| Formula | Symmetry | Method | Electron density-of-states effective mass [m_0] | Effective density of states in the conduction band at 300 K [per cm³] | Energy separation between the two lowest conduction bands [eV] | Effective mass of a hole (m*h) [m_0] | Density of states effective mass of holes [m_0] | Effective density of states in the valence band at 300 K [per cm³] |
|---|---|---|---|---|---|---|---|---|
| hexagonal K5 Na1 P2 | P63/mmc, hexagonal | r2SCAN+rVV10 | 0.18 | 2e+18 | 0.73 | 5.3 | 15 | 1.5e+21 |
| Ba5Y2Al2ZrO13 | P63/mmc | DFT (r2SCAN) | 0.99 | 2.5e+19 | 0.00 | 3.1 | 3.5 | 1.7e+20 |